crystal; symmetry; case; experiment; theory; remark; result
MgNiIn; Pnma; (010) surface, 10.7 Å film; -; r2SCAN meta-GGA; -; "⟨dNN⟩ 2.559 Å; extent of the slab's atomic coordinates along the surface normal 8.793 Å; shortest nearest-neighbor distance 2.519 Å"
CSi6V10; P-31m, #162; point defect v_V⁰ (site 1 of 3), 34 atoms per supercell; -; r2SCAN meta-GGA; -; DOS near EF (about ±0.4 eV) 0.618 states/eV per atom
MoP4TaW2; P3m1, #156; -; -; WC; -; DOS near EF (about ±0.4 eV) 0.411 states/eV per atom
CdRb2SnTe4; I-42m, #121; point defect F_i⁰, pure-element reservoirs, 32-atom supercell; -; r²SCAN+rVV10; doubtful; defect formation enthalpy ΔHf -1.87 eV
(110) Nb4RhTa3 surface; P4/mmm, #123; 4.6 Å thick film; -; HISS; doubtful: it includes the strain energy of another functional's geometry; specific surface energy 2.56 J/m^2
AlGa2Zr6; P-62m, #189; -; -; r2SCAN meta-GGA; -; atomic volume 20.9 Å3/atom
B6Y; Pm-3m, #221; point defect Ta_Y, 1/4 substitution; -; vdW-DF3-opt2; doubtful: it includes the strain energy of another functional's geometry; substitution energy E_sub 4.47 eV
Ba2Bi2In3; -; film with its surfaces parallel to the (100) planes, thickness ≈ 12 Å, indices referred to the ordered cell, As substituted for the outermost Bi; -; DFT-LDA; doubtful; DOS near EF (about ±0.2 eV) 0.412 states/eV per atom
GeOZr3; Cmcm, #63; -; -; r²SCAN+D3(BJ); -; DOS near EF (about ±0.2 eV) 0.350 states/eV per atom
YScAu2Ge2; P3m1; -; -; DFT (PBEsol); -; "DOS near EF (about ±0.2 eV) 0.291 states/eV per atom; G_VRH 52.80 GPa; VRH-averaged elastic modulus E 136.4 GPa; elastic stiffness constant C11 199.0 GPa; elastic stiffness constant C12 109.4 GPa; elastic stiffness constant C13 62.70 GPa"
HfMg2Pd9; P4/mmm, #123; -; -; r2SCAN meta-GGA; -; DOS near EF (about ±0.4 eV) 0.745 states/eV per atom
Cu3Si; Pmmn, #59; point defect Ag_Cu (site 1 of 2), 1/24 substitution; -; r2SCAN meta-GGA; -; DOS near EF (about ±0.4 eV) 0.253 states/eV per atom
Ag3Al2Au3; P-62m, #189; point defect Cu_Au, 1/9 substitution; -; r2SCAN meta-GGA; -; DOS near EF (about ±0.4 eV) 0.203 states/eV per atom
PdZn5; Cmmm, #65; -; -; DFT (PBEsol); -; atomic volume 13.7 Å3/atom
(010) CdHgSe3Zn surface; Cm, #8; 6.3 Å thick film; -; HISS; -; ionization potential 6.35 eV
GePt7; Fm-3m, #225; point defect V_Pt⁰ (next to 2 Ge and 10 Pt), 32 atoms per supercell; -; r²SCAN+SOC; -; DOS near EF (about ±0.4 eV) 0.866 states/eV per atom
O2Pb; Pnma, #62; point defect Au_Pb, 1/8 substitution; -; r2SCAN meta-GGA; -; substitution energy E_sub 3.67 eV
(100) Cl2H3Rb5 surface; C2/m, #12; 18.7 Å thick film; -; optB88-vdW; doubtful: it includes the strain energy of another functional's geometry; specific surface energy 0.38 J/m^2
M'-LuTaO4; P2/c; Cd substituting for Lu, 1 in 4; -; r2SCAN meta-GGA; -; "net μ_spin per cell 1 μB; maximum local spin moment 0.145 μB"
IrLaLu5Te2; Amm2, #38; -; -; MACE-MPA-0 (machine-learned potential); -; θD from elastic constants 179.3 K
Sr3Fe2PbO9; P-3m1; -; -; HSE06 hybrid DFT; -; calculated bandgap 0.00 eV
K2NbO6Ta; I4mm, #107; -; KTa0.5Nb0.5O3 (alloy): band gap = 3.6 eV; MN15; -; calculated bandgap 4.92 eV
TaNb7; I4/mmm; (100) surface, 9.2 Å film; -; HSE06 hybrid DFT; doubtful: it includes the strain energy of another functional's geometry; specific surface energy 2.30 J/m^2
Hf2Se7Te3Zr3; Cm, #8; two-dimensional (2D) nanosheet, 2-layer stack; -; r2SCAN meta-GGA; -; E_vac − E_CBM 5.03 eV